[DFT-LDA] Cs4HClBr2 (space group P2/m), neutral H vacancy, 32-atom cell: total spin magnetic moment of the cell = 1 μ_B, maximum local spin moment = 0.257 μ_B
[N12-SX] double perovskite Sr2AlTaO6 (space group Fm-3m), Pt substituting for Al, 1 in 4 (remark: doubtful): total spin magnetic moment of the cell = 1 μ_B, maximum local spin moment = 0.675 μ_B